Computed values

r²SCAN ΔSCF predicts that As_O in low quartz (SiO₂) (charge +1, atom: O with 2 Si at 1.66 to 1.67 Å, 2.6 Å from the defect) (remark: such values missed their lab check; the ground state's spin is unsure) has a core-level O 1s binding-energy shift (relative to the perfect crystal) of 1.06 eV, an initial-state part of the O 1s shift (relative to the perfect crystal) of 1.79 eV and a final-state (screening) part of the O 1s shift (relative to the perfect crystal) of -0.73 eV.
LAK ΔSCF on r²SCAN geometries gives an O atom (of a hydroxyl; neighbours Zn at 1.96 Å (which has 4 O), Zn at 2.14 Å (5 O), Ga at 2.30 Å (6 O); H at 0.983 Å; 0.98 Å from the defect) at interstitial H (charge +1; as a hydroxyl; nearest metals Ga at 2.5 Å, Zn at 2.5 Å, Zn at 2.7 Å, Ga at 2.8 Å and Ga at 3.0 Å) in a-InGaZnO₄ (remark: a learned potential made the glass; includes a lasting rearrangement of the glass; without the cell's charged background, about 0.2 eV higher per unit of positive charge) a core-level O 1s binding-energy shift (relative to its element's mean in the defect-free film) of 0.89 eV.